DFT results

compound; space group; functional; result
Th2Ti2O7; Fd-3m, #227; r2SCAN+U; "ρ_calc 7.70 g/cm^3; energy relative to competing phases 134 meV per atom"
NiMn(BO3)2; R-3, #148; r2SCAN+U; "ρ_calc 4.49 g/cm^3; energy relative to competing phases -2 meV per atom"
LiMnCuAl; F-43m, #216; DFT-r2SCAN; "ρ_calc 4.77 g/cm^3; energy relative to competing phases -2 meV per atom; crystal binding energy relative to isolated atoms 3.28 eV per atom; DOS(EF) 0.14 per eV per atom"
GeIrSe; Pca2_1, #29; r2SCAN+rVV10; "ρ_calc 10.65 g/cm^3; energy relative to competing phases 221 meV per atom; crystal binding energy relative to isolated atoms 5.07 eV per atom; DOS(EF) 0.85 per eV per atom"
K4Mg2TiNiAs4; I222, #23; DFT-r2SCAN; "ρ_calc 3.40 g/cm^3; energy relative to competing phases 76 meV per atom; crystal binding energy relative to isolated atoms 3.01 eV per atom"
Sn3As3P; I213; r2SCAN+rVV10; "ρ_calc 5.41 g/cm^3; energy relative to competing phases 39 meV per atom; crystal binding energy relative to isolated atoms 3.35 eV per atom"
Bi8TiF6; P42_12, #90; DFT-r2SCAN; "ρ_calc 7.20 g/cm^3; crystal binding energy relative to isolated atoms 3.50 eV per atom"
Sr2IrTeO6; C2/m, #12; DFT-r2SCAN; "ρ_calc 7.42 g/cm^3; energy relative to competing phases 201 meV per atom; crystal binding energy relative to isolated atoms 4.81 eV per atom; DOS(EF) 0.22 per eV per atom"